HISS gives Mo substituting for Ga (MoGa) in β-gallium oxide (C2/m, No. 12) (on the Ga site with 6 O neighbours at a mean 2.00 Å, net spin 0 μB at charge +3 and 1 μB at charge +2, in a metastable form at charge +3) a mass-weighted structural difference ΔQ = (Σ mi ΔR_i²)^½ between charge states +3 and +2 of 2.88 amu^½ Å and a largest shift in atomic position between the relaxed +3 and +2 charge states of 0.15 Å.
harmonic transition-state theory on RPBE//rev-vdW-DF2 predicts that the reaction Ru(CH2CHCHCH2)(PhEt)* → Ru(CH2CHCCH2)(PhEt)* + H* on Ru(10-15) precovered with 5.9 O per nm² (1.69 nm² cell, PhEt: ethylbenzene) (remark: the layer rearranges into a higher form than its reference, and a lower one may exist; the search may have missed a lower arrangement of the layer; may be too fast, as any rise to the separated fragments isn't counted) has a log10 of the rate constant of the forward reaction in s⁻¹ at 200 °C of 2.2, a log10 of the rate constant of the forward reaction in s⁻¹ at 300 °C of 4.1, a log10 of the rate constant of the forward reaction in s⁻¹ at 400 °C of 5.4 and a log₁₀ of the reaction probability per gas-surface collision at 300 °C, without blocking by the layer of -13.5.
r²SCAN with HSE06 band edges predicts that an interstitial Au atom (Au_i) in ordered Ga0.25Al0.75P (P-43m, No. 215) (an ordered alloy) (remark: a lower state may be missing) has a highest stable charge q of 1 e and a minimum stable charge q_min of -1 e.
rev-vdW-DF2 predicts that the transition state of phosphorus in-diffusion at the Al–Ir-terminated IrAl(110) surface (2.0 P atoms/nm², between its most stable site on the surface and that 2.15 to 4.3 Å deep) (remark: a whole plane shifted sideways, so it may depend on the slab's size; the saddle leads to a state with a displaced host atom) has a greatest distance moved by a host atom of 1.35 Å and an energy cost of distorting the host lattice of 6.07 eV.
HSE06 hybrid DFT gives an interstitial Ru atom (Ru_i) in ordered In0.25Al0.75As (P-43m, No. 215) (an ordered alloy) (remark: a lower state may be missing; less sure for a partly filled d or f shell; a charge may not be stable; this method missed its lab check) a transition level (0/2−) above Ev of 2.02 eV and a transition level (0/2−) below Ec of 0.13 eV.
DD-PBE0 on HSE06 geometries predicts that the B–B complex (BAl–BAl) in AlN (aluminum nitride) (charge -1, spin 1/2, about C1 symmetry, nucleus: Al with 4 N at 1.90 to 1.96 Å, 3.06 Å from the atom with the most spin) (remark: this charge is never the stable one; the isotropic part lacks core polarization) has a ²⁷Al Fermi contact coupling A_iso of 30.2 MHz and a ²⁷Al anisotropic hyperfine constant b (A∥ = a + 2b) of 1.75 MHz.
DD-r²SCAN predicts that La on Ca's site in CaF2 (Fm-3m) (net spin 0 μB at charge -1 and 1 μB at charge -2) (remark: such values missed their lab check) has an energy released on relaxing charge state -1 from the equilibrium geometry of charge state -2 to its own of 1.12 eV, a Huang–Rhys factor S for relaxation in charge state -1 from the geometry of charge state -2 of 23, an effective mode energy in charge state -1, one-dimensional -1/-2 configuration coordinate of 43 meV, an energy released on relaxing charge state -2 from the equilibrium geometry of charge state -1 to its own of 1.10 eV, a Huang–Rhys factor S for relaxation in charge state -2 from the geometry of charge state -1 of 22 and an effective mode energy in charge state -2, one-dimensional -1/-2 configuration coordinate of 42 meV.
optB88-vdW//rev-vdW-DF2 gives the Al(CH3)3* → Al(CH3)2* + CH3* step on Al-terminated Al3Ti(110) already holding 3.6 N(CH3)2* per nm² (1.4 nm² cell) (remark: the same calculation in rev-vdW-DF2 missed its lab check on clean surfaces' barriers; the layer rearranges into a higher form than its reference, and a lower one may exist; the barrier may be far too high, as the top wasn't joined to the reactant; no saddle, as the path falls straight to the products; further bonds break past the saddle) a highest energy on the proposed pathway, relative to the vapour-phase reactant of 0.37 eV.